compound  theory  E − E_initial [eV]
Si: silicon with 2 Pd and 1 H added, in charge state +1, structure dd74fc  Ours   (PBEsol)  -0.77